{"compound": "gas-phase dissociative electron attachment e⁻ + HfCp2(OMe) → HfCp(OMe)⁻ + Cp", "method": "PBE0-D3(BJ)//ωB97X-D3(BJ)", "remark": "not checked against measurements", "thermodynamic threshold (T = 0 K) [eV]": 4.07}
{"compound": "unsupported (100) nanosheet comprising 6 cationic layers of orthorhombic Pca21-Hf0.5Zr0.5O2", "system": "polar axis c, Hf and Zr in alternate planes, 1×2 cell, bare, doped with 1 La for Hf and 1 interstitial H per 51 Å² cell, dopants in the outermost cation layer at the face with the lower vacuum level before doping", "method": "r2SCAN+rVV10", "remark": "not checked against measurements; the doped film is only metastable", "average ECN of La": 3.9, "average La bond length [angstrom]": 2.322, "mean Bader charge q_B of lanthanum [e]": 2.18, "d_min(La–H) [angstrom]": 2.92, "mean Δ(bond vector) far from dopants [angstrom]": 0.01}
{"compound": "a-InGaZnO4", "system": "O atom (bonded to 2 In, 1 Ga and 1 Zn; to 1 In, 1 Ga and 1 Zn without the defect; 3.98 Å from the defect) at interstitial H (charge -1; as a hydroxyl; nearest metals In at 2.6 Å, Zn at 2.6 Å, Ga at 2.7 Å, In at 2.7 Å and In at 2.7 Å)", "method": "LAK on r2SCAN geometries", "remark": "such values missed their lab check; a learned potential made the glass; metals trap two of the electrons, and in HSE06 such forms are almost never as stable as charge +1; the sign means little, as η is near 1", "¹⁷O quadrupolar coupling constant C_Q [MHz]": -2.40}
{"compound": "amorphous oxide with a metal composition of In:Ga:Zn = 1:4:1", "system": "O atom (of those within 4 Å) whose 1s level changes most at an O vacancy holding one H (charge -1; with two electrons trapped on metals)", "method": "LAK ΔSCF on r2SCAN geometries", "remark": "not checked against measurements; a learned potential made the glass; without the cell's charged background, about 0.2 eV higher per unit of positive charge; some sites may ionize in a larger cell; some sites include a lasting rearrangement of the glass; most sites are probably less stable than at charge +1", "mean O 1s binding energy of 6 sites minus that of all O atoms in the defect-free film [eV]": -0.35, "O 1s core-level shift (CLS) from the mean O 1s BE of the defect-free film, minimum across 6 sites [eV]": -0.70, "highest of 6 site-resolved oxygen 1s binding-energy shifts, with the oxygen mean in the defect-free film taken as zero [eV]": 0.27}
{"compound": "aqueous conversion of [CoF5(H2O)]²⁻ (octahedral, singlet) to [CoF5(H2O)]²⁻ (octahedral, quintet)", "method": "PBE0-D3(BJ)/SMD//B3LYP-D4 with no outer waters", "remark": "not checked against measurements; a species may have a lower form", "standard Gibbs free energy change at 25 °C [kJ mol⁻¹]": -54.1}
{"compound": "loss of a C atom from CCCC* to the Si-terminated TaSi2(10-12) surface, leaving CCC* + C*", "method": "optB88-vdW//rev-vdW-DF2", "remark": "not checked against measurements; the surface itself rearranges", "Δ_rE for separately adsorbed species [eV]": 0.45}
{"compound": "single N-for-O substitution in amorphous-phase Ga2O3", "system": "at the oxygen site whose three bonds to gallium measured 1.86, 1.90 and 1.92 Å before defect formation", "method": "HISS", "remark": "a learned potential made the glass; not checked against measurements, and a related check on crystals missed; a single hole may be bound too weakly; one site in one model", "effective correlation energy U [eV]": -0.07}
{"compound": "Cu", "space_group": "Fm-3m, cubic", "system": "pair of substitutional Mg and Cl atoms on the Cu sublattice, 4.42 Å pair in a 108-site cell, parent sites 4.37 Å apart, 2 host atoms common to both first shells", "method": "r²SCAN", "remark": "this method missed its lab check on indium's pairs in Cu and Ag", "E_b (positive if bound) [eV]": 0.002}
{"compound": "electron-induced heterolytic dissociation IrF(CO)3 → IrF(CO)2⁻ + CO⁺ in the gas phase", "method": "r2SCAN-D4//ωB97X-D3(BJ)", "remark": "not checked against measurements", "thermodynamic threshold (T = 0 K) [eV]": 13.39}
{"compound": "freestanding (001)-oriented tetragonal HfO2 (P42/nmc) thin film with a thickness of 8 cation layers", "system": "reference cell for hkl: 3.6 × 3.6 × 5.2 Å, adsorbate loading per face: 2 H2O per 25 Å²", "method": "r2SCAN+rVV10", "remark": "not checked against measurements; it may have no barrier to the lower form; only metastable", "surface stress σ_s parallel to the 5.04 Å side of the cell (+ tensile, − compressive) [N/m]": -2.19, "surface stress τ transverse to the 5.04 Å unit-cell edge (τ > 0 tensile) [N/m]": -2.20, "shear surface stress abs(f_12) (axis 1 along the 5.04 Å lattice vector) [N/m]": 1.29}
{"compound": "tetragonal (P42/nmc) ZrO2 with Al on 12.5% of the cation sites and W on 6.25% of the cation sites", "system": "stress-free, one quasi-random Zr26Al4W2O64 cell", "method": "r²SCAN", "remark": "not checked against measurements; the tetragonal cell is distorted, and is tetragonal only on average", "minimum pseudocubic lattice parameter [angstrom]": 5.047, "median of the three pseudocubic lattice parameters [angstrom]": 5.065, "max(a_pc, b_pc, c_pc) [angstrom]": 5.249}
{"compound": "C", "space_group": "Fd-3m, cubic", "system": "interstitial Co (Co_i)", "method": "DD-RSH-CAM", "remark": "a lower state may be missing; a further charge may be stable; this method missed its lab check", "maximum stable charge state, q_max [e]": 1, "lower limit of the stable charge states [e]": -1}